C at the Σ5 (001) twist GB in bcc Mo, 1 solute atom per 0.99 nm² by r2SCAN meta-GGA (remark: this method missed its lab check) → segregation energy at the most stable site, relative to an interstitial site in bulk Mo (negative = favorable segregation) -2.97 eV